1. Ga3B2As5 in #8, neutral boron on the arsenic site (BAs) (site 4 of 5), 30-atom cell, from the pure elements: DFT-PBEsol defect formation energy 3.10 eV
2. VWS2Se2 in #156, neutral tungsten vacancy defect (Va_{W}), 24-atom cell, from the pure elements: r2SCAN+rVV10 (remark: doubtful: it includes the strain energy of another functional's geometry) defect formation energy 5.50 eV
3. Cd2HgZnS4 in P3m1, neutral Hg-on-Cd antisite (site 2 of 2), 32-atom cell, from the pure elements: SevenNet-l3i5 (machine-learned potential) defect formation energy 1.04 eV
4. Bi5SbTe6 in #156, neutral tellurium vacancy defect (VTe) (site 6 of 6), 36-atom cell, from the pure elements: r2SCAN+D3(BJ) (remark: doubtful: it includes the strain energy of another functional's geometry) defect formation energy 2.09 eV
5. ZrHfPb2O6 in #160, neutral lead vacancy defect (VPb) (site 1 of 2), 30-atom cell, from the pure elements: revPBE (remark: doubtful: it includes the strain energy of another functional's geometry) defect formation energy 4.29 eV
6. Ni2Sc in #227, neutral scandium vacancy defect (VSc), 24-atom cell, Ni-rich: PET-OMat-S (machine-learned potential) defect formation energy 0.39 eV
7. Mg3Cd5Se2Te6 in R3m, neutral Cd vacancy (site 5 of 5), 48-atom cell, from the pure elements: DFT-PBE (remark: doubtful: it includes the strain energy of another functional's geometry) defect formation energy 2.78 eV
8. ZnGaInO4 in #74, neutral native oxygen interstitial (O_{i}), 28-atom cell, from the pure elements: DFT (LDA) (remark: doubtful: it includes the strain energy of another functional's geometry) defect formation energy 1.12 eV
9. Sr3Al3Si2TaO14 in #150, neutral native oxygen interstitial (O_{i}), 46-atom cell, from the pure elements: DFT-PBEsol defect formation energy 1.16 eV
10. Cd4RbAs3 in #166, neutral cadmium on the arsenic site (CdAs) (8-fold site), 32-atom cell, from the pure elements: DFT (r2SCAN) defect formation energy 1.27 eV
11. Al6WTi in #12, neutral aluminum vacancy defect (VAl) (next to 8 Al, 3 Ti and 1 W), 24-atom cell, from the pure elements: DFT (r2SCAN) defect formation energy 2.34 eV
12. BaTiO3 in Amm2, neutral Ti vacancy, under +2.4% of biaxial strain in the (001) plane, 30-atom cell, from the pure elements: DFT (r2SCAN) (remark: doubtful: it includes the strain energy of another functional's geometry) defect formation energy 15.61 eV
13. NbTi3Si4 in Pmmm, neutral Ti vacancy (site 3 of 3), under -1.2% of biaxial strain in the (001) plane (on the ordered crystal's own axes), 32-atom cell, from the pure elements: PET-OMat-S (machine-learned potential) defect formation energy 1.46 eV
14. AlGa2InAs4 in #160, neutral indium vacancy defect (VIn), 32-atom cell, from the pure elements: PET-OMat-S+D3(BJ) (machine-learned potential) defect formation energy 2.52 eV
15. LiBC in #194, neutral oxygen interstitial (O_{i}), 54-atom cell, from the pure elements: PBE+D3 (remark: doubtful: it includes the strain energy of another functional's geometry) defect formation energy -0.40 eV
16. ordered Sn0.375Si0.125Ge0.5 in #156, neutral tin vacancy defect (VSn) (site 3 of 3), 32-atom cell, from the pure elements: r2SCAN+rVV10 (remark: doubtful: it includes the strain energy of another functional's geometry) defect formation energy 3.25 eV
17. Cu3AgO2 in #166, neutral silver vacancy defect (VAg), 24-atom cell, from the pure elements: DFT (r2SCAN) defect formation energy 0.64 eV
18. Co3O4 in #227, neutral hydrogen interstitial (H_{i}), 28-atom cell, O-rich: AM05 (remark: doubtful: it includes the strain energy of another functional's geometry) defect formation energy 1.16 eV
19. PbSi3C3Sn, neutral silicon on the carbon site (SiC) (site 2 of 3) in a sheet, 32-atom cell, from the pure elements: PBE+D3 (remark: doubtful: it includes the strain energy of another functional's geometry) defect formation energy 2.60 eV
20. AlGa2InSb4 in #25, neutral antimony vacancy defect (VSb) (next to 2 Ga and 2 In), under -1.6% of biaxial strain in the (001) plane ({001} on the underlying tetragonal axes), 32-atom cell, from the pure elements: PBE+rVV10L (remark: doubtful: it includes the strain energy of another functional's geometry) defect formation energy 1.82 eV
21. MoSeTe in P-6m2, neutral Mo vacancy (next to 6 Se), 24-atom cell, from the pure elements: DFT (LDA) (remark: doubtful) defect formation energy 5.27 eV
22. ordered Ga0.75Al0.25N in #215, neutral hydrogen interstitial (H_{i}), 32-atom cell, from the pure elements: WC (remark: doubtful: it includes the strain energy of another functional's geometry) defect formation energy 3.00 eV
23. Hf4SeS3Te4, neutral tellurium vacancy defect (VTe) (site 2 of 2) in a sheet, 36-atom cell, from the pure elements: DFT (r2SCAN) (remark: doubtful: it includes the strain energy of another functional's geometry) defect formation energy 2.43 eV
24. ordered Mg0.25Zn0.75O in #38, neutral oxygen vacancy defect (VO) (next to 1 Mg and 3 Zn), 32-atom cell, from the pure elements: DFT-PBEsol defect formation energy 4.28 eV